{"formula": "W2Si", "sg": "I4/mcm", "xc": "DFT (r2SCAN)", "resistivity ρ at 300 K [uOhm cm]": 22.7}
{"formula": "SnPtS3Se", "sg": "Cm", "xc": "DSH", "calculated band gap Eg [eV]": 1.41}
{"formula": "Ba2MgZnAl", "sg": "Cm", "xc": "SOGGA", "calculated band gap Eg [eV]": 0.00}
{"formula": "IrSnTe4", "sg": "C2/m, No. 12", "case": "+1.5% axial strain in the [001] direction", "xc": "PET-OMAD-S (machine-learned potential)", "wavenumber of the lowest-lying optical phonon at the Brillouin zone centre (negative if imaginary) [cm^-1]": 51.42}